Task: estimate the DFT-PBEsol result for B substituting for C in Nb2InC MAX phase in P63/mmc (1 in 8).
Answer: density of states within about 0.4 eV of the Fermi energy 0.423 states/eV per atom

Q: What does DFT-PBEsol give for a neutral nickel-site vacancy (V_Ni) (site 3 of 3) in ordered Hf0.5Zr0.5NiAl in P-62m (36-atom cell)?
A: The density of states within about 0.4 eV of the Fermi energy is 0.556 states/eV per atom.

Task: estimate the LAK result for Rh3Te2 in Cmcm.
Answer: density of states within about 0.4 eV of the Fermi energy 0.582 states/eV per atom

Q: What does DFT-r2SCAN give for Sr substituting for La (8-fold site) in La5Sb3 in P63/mcm (1 in 20)?
A: The density of states within about 0.4 eV of the Fermi energy is 0.929 states/eV per atom.

Task: estimate the DFT-r2SCAN result for a substitutional gallium impurity at the cadmium site (Ga_Cd) (next to 6 S) in ordered CdS0.75Te0.25 in R-3m (1 in 16).
Answer: density of states within about 0.4 eV of the Fermi energy 0.115 states/eV per atom

Q: What does RPBE give for a neutral cerium-site vacancy (V_Ce) in Co2CeSi2 in I4/mmm (25-atom cell)?
A: The density of states within about 0.4 eV of the Fermi energy is 1.237 states/eV per atom.

Task: estimate the AM05 result for a neutral carbon antisite on the nitrogen site (C_N) in Nb2CN in Pmm2 (32-atom cell).
Answer: density of states within about 0.4 eV of the Fermi energy 0.541 states/eV per atom

Q: What does DFT-PBEsol give for a substitutional lead impurity at the copper site (Pb_Cu) in ordered Sr0.5Ca0.5CuSb in P-3m1 (1 in 8)?
A: The density of states within about 0.4 eV of the Fermi energy is 0.211 states/eV per atom.

Q: What does DFT (LDA) give for a substitutional magnesium impurity at the silver site (Mg_Ag) (next to 9 Ag, 1 Bi, 3 Sb and 1 Sr) in SrAg4SbBi in R3m (1 in 16)?
A: The density of states within about 0.4 eV of the Fermi energy is 0.190 states/eV per atom.

Task: estimate the DFT-PBE result for ScGeSi in F222.
Answer: density of states within about 0.4 eV of the Fermi energy 0.437 states/eV per atom

Task: estimate the DFT-r2SCAN result for CuGaSeS in P4/mmm.
Answer: density of states within about 0.4 eV of the Fermi energy 0.363 states/eV per atom and energy of mixing ΔE_mix (reference states: CuGaSe2 and CuGaS2, both in space group P4/mmm) 3.372 meV atom⁻¹

Q: What does DFT-PBE give for F substituting for N in rock-salt TiN in Fm-3m (1 in 16)?
A: The density of states within about 0.4 eV of the Fermi energy is 0.400 states/eV per atom.

Task: estimate the DFT-r2SCAN result for Ga2Nb3 in P4/mbm.
Answer: density of states within about 0.4 eV of the Fermi energy 0.396 states/eV per atom

Q: What does MS2 give for a neutral tin-site vacancy (V_Sn) in ordered Sn0.5Ge0.5 in Pmma (32-atom cell)?
A: The density of states within about 0.4 eV of the Fermi energy is 0.228 states/eV per atom.

Q: What does DFT (LDA) give for PtMo3SSe4Te3 in Pm?
A: The density of states within about 0.4 eV of the Fermi energy is 0.228 states/eV per atom.

Q: What does DFT-PBE give for a neutral platinum-site vacancy (V_Pt) (next to 2 S and 4 Se) in Pt3TiSSe7 in Pm (24-atom cell)?
A: The density of states within about 0.4 eV of the Fermi energy is 0.357 states/eV per atom.

Q: What does WC give for a neutral tantalum-site vacancy (V_Ta) in NbTaC in P3m1 (27-atom cell)?
A: The density of states within about 0.4 eV of the Fermi energy is 0.479 states/eV per atom.

Task: estimate the DFT-PBEsol result for Sn substituting for Sb in MnCuSb in F-43m (1 in 8) (remark: not the ground state).
Answer: density of states within about 0.4 eV of the Fermi energy 0.493 states/eV per atom, spin polarisation in the vicinity of the Fermi level -33.05 %, net spin magnetic moment per cell 33.67 Bohr magnetons and largest single-site spin moment (m_max) 3.804 Bohr magnetons

Q: What does DFT-PBE give for a substitutional tellurium impurity at the arsenic site (Te_As) in ordered NbAs0.25P0.75 in Pmm2 (1 in 4)?
A: The density of states within about 0.4 eV of the Fermi energy is 0.293 states/eV per atom.

Task: estimate the r2SCAN+D3(BJ) result for ordered Sn0.5Ge0.5Se2 in P-3m1 (remark: doubtful).
Answer: density of states within about 0.4 eV of the Fermi energy 0.159 states/eV per atom

Task: estimate the DFT-PBE result for a substitutional bismuth impurity at the silicon site (Bi_Si) in NiSi2 in Fm-3m (25% Bi).
Answer: density of states within about 0.4 eV of the Fermi energy 0.418 states/eV per atom

Task: estimate the BLYP result for ordered HgS0.2Te0.8 in R3m.
Answer: density of states within about 0.4 eV of the Fermi energy 0.084 states/eV per atom

Task: estimate the DFT-PBE result for V substituting for Mo in MoCrC2 in P63/mmc (1 in 8).
Answer: density of states within about 0.4 eV of the Fermi energy 0.405 states/eV per atom

Task: estimate the DFT-PBE result for a substitutional selenium impurity at the tellurium site (Se_Te) (next to 2 Mo and 1 Re) in ReMoS2Te2 in Imm2 (1 in 8) (remark: doubtful).
Answer: density of states within about 0.4 eV of the Fermi energy 0.426 states/eV per atom

Q: What does PW91 give for a substitutional chlorine impurity at the carbon site (Cl_C) in 211 MAX phase AlV2C (12.5% Cl)?
A: The density of states within about 0.4 eV of the Fermi energy is 0.612 states/eV per atom.

Q: What does DFT (LDA) give for Al substituting for Hg in LaHg in P4/mmm (under +3% of biaxial strain in the (001) plane, 1 in 16)?
A: The density of states within about 0.4 eV of the Fermi energy is 1.059 states/eV per atom.

Task: estimate the revTPSS result for C15 LaMg2.
Answer: density of states within about 0.4 eV of the Fermi energy 1.030 states/eV per atom

Q: What does DFT-PBE give for Al3Ag in P4/mmm (under -1% of biaxial strain in the (001) plane)?
A: The density of states within about 0.4 eV of the Fermi energy is 0.318 states/eV per atom.

Task: estimate the PW91 result for MnInAl in Fmmm.
Answer: density of states within about 0.4 eV of the Fermi energy 0.624 states/eV per atom, spin polarisation in the vicinity of the Fermi level -20.06 % and largest single-site spin moment (m_max) 1.700 Bohr magnetons

Task: estimate the DFT-PBE result for a neutral titanium-site vacancy (v_Ti) (site 1 of 2) in VTi2WO8 in Cmm2 (24-atom cell).
Answer: density of states within about 0.4 eV of the Fermi energy 0.242 states/eV per atom, spin polarisation in the vicinity of the Fermi level 59.70 %, net spin magnetic moment per cell 1.999 Bohr magnetons and largest single-site spin moment (m_max) 1.119 Bohr magnetons

Task: estimate the DFT-r2SCAN result for a substitutional carbon impurity at the boron site (C_B) in Rh3ScB in Pm-3m (25% C).
Answer: density of states within about 0.4 eV of the Fermi energy 0.457 states/eV per atom

Task: estimate the LAK result for Au2Bi in Fd-3m.
Answer: density of states within about 0.4 eV of the Fermi energy 0.273 states/eV per atom